Within r²SCAN, B substituting for C in 3C-SiC (F-43m) (1 in 27) (remark: doubtful: the moment doesn't fit the electron count, so bands are partly filled on this k-mesh) is found to have a net spin moment of the cell of 0.790 μB and a largest spin moment on one atom of 0.142 μB. a rhombohedral germanium telluride(11-20) slab (8.3 Å film) was studied in HSE06@PBE, where its ionization potential equals 4.74 eV. A neutral cesium-site vacancy (site 4 of 4) in Cs4WSeO6 (P3, trigonal) (36-atom cell) was studied in DFT-LDA (remark: doubtful), where its mean outward shift of the defect site's first shell of neighbours equals 0.237 Å. A (010)-oriented surface of vanadium niobium oxide VNbO4 (P21/c, monoclinic) (4.7 Å film) was studied in GGA-PBEsol, where its largest spin moment on one atom equals 1.282 μB. Within r²SCAN, substitutional germanium on the aluminum site in Ga2AlP2As (P3m1, trigonal) (1 in 4) is found to have a lattice constant a of 3.915 Å, a lattice constant c of 9.570 Å, a mean distance from the doped site to its 4 nearest neighbours of 2.439 Å and a change in volume per atom of 0.262 %. CaSn3Se4 (Pm-3m) was studied in r²SCAN, where its bulk modulus equals 53 GPa. A neutral tin-site vacancy in Ti-Zn-Sn compound Ti2ZnSn (Pmmm, orthorhombic) (32-atom cell, from the pure elements) was studied in r²SCAN (remark: doubtful: it includes the strain energy of another functional's geometry), where its formation energy equals 1.98 eV. Within HSE06@PBE, a CdSbS2Br(010) slab (C2/m, monoclinic) (7.8 Å film) is found to have a calculated band gap of 2.66 eV. ordered Sn0.5Si0.125Ge0.375O2 (Pmm2, orthorhombic) was studied in MACE-MPA-0+D3(BJ) (machine-learned potential), where its shear modulus (Hill average) equals 92.67 GPa, its Young's modulus (Hill average) equals 240.6 GPa, its highest zone-centre vibration of the computed cell equals 806.2 cm⁻¹ and its energy of mixing from SnGeO4 and SnSiO4 in the I41md structure equals 3.182 meV/atom. Within r²SCAN, substitutional zirconium on the niobium site in hafnium tantalum niobium carbide HfTaNbC3 (P3m1, trigonal) (1 in 4) is found to have a density of states within about 0.4 eV of the Fermi level of 0.263 states/eV per atom. Within DFT-LDA, a sheet of ZrPI (P3m1, trigonal) (1 layer) (remark: doubtful) is found to have an ionization potential of 6.49 eV. G-phase MnAl12 was studied in r²SCAN, where its density of states within about 0.4 eV of the Fermi level equals 0.267 states/eV per atom. A (110)-oriented surface of tungsten carbide W6C5 (C2/m, monoclinic) (4.4 Å film) was studied in GGA-PBEsol, where its surface energy equals 2.75 J/m2. Substitutional sulfur on the carbon site (next to 6 Hf) in hafnium tantalum carbide Hf2Ta3C5 (C2/m, monoclinic) (1 in 15) was studied in PET-MAD-S 1.6 (machine-learned potential), where its substitution energy equals -0.32 eV. Substitutional tellurium on the sulfur site (next to 3 Cd and 3 Zn) in magnesium cadmium zinc sulfide MgCdZnS3 (P3m1, trigonal) (1 in 12) was studied in SCAN (remark: doubtful: it includes the strain energy of another functional's geometry), where its substitution energy equals 1.50 eV. Within GGA-PBE, the (100) surface of Pd2GeSi (Pmn21) (3.5 Å film) is found to have a work function of 4.64 eV.